First-principles data

| compound | system | functional | remark | isotropic ²⁹Si hyperfine parameter A_iso [MHz] | silicon-29 dipolar hyperfine coupling constant (A∥ − A_iso)/2 [MHz] |
|---|---|---|---|---|---|
| elemental silicon | nearest-neighbor Sn_Si–N_Si pair, charge 0, spin 1/2, about C3v symmetry, nucleus: Si with 4 Si at 2.35 to 2.36 Å, 6.0 Å from the atom with the most spin, mean of 3 alike | r2SCAN on HSE06 geometries | the isotropic part lacks core polarization | -20.0 | -1.60 |